Simulation summary

* tetragonal (P42/nmc) HfO<sub>2</sub> with Ce on 6.25% of the cation sites, the dopants occupying adjacent cation planes in turn, normal to the b axis of the polar phase, σ = 0, Hf<sub>30</sub>Ce<sub>2</sub>O<sub>64</sub> supercell: r2SCAN+rVV10 effective coordination number (ECN) of Ce 7.7, mean bond distance of Ce to its bonded neighbours 2.289 Å, effective coordination number (ECN) of Hf 6.6, mean bond distance of Hf to its bonded neighbours 2.141 Å, effective coordination number (ECN) of O 3.3, mean bond distance of O to its bonded neighbours 2.150 Å
* antipolar orthorhombic (Pbca) ZrO2 with Ce on 6.25% of the cation sites, clamped to the polar phase's (001) plane at -3% biaxial strain, in its own lowest orientation, one quasi-random Zr30Ce2O64 cell: r2SCAN+rVV10 effective coordination number (ECN) of Ce 6.8, mean bond distance of Ce to its bonded neighbours 2.257 Å, effective coordination number (ECN) of Zr 6.8, mean bond distance of Zr to its bonded neighbours 2.145 Å, effective coordination number (ECN) of O 3.4, mean bond distance of O to its bonded neighbours 2.148 Å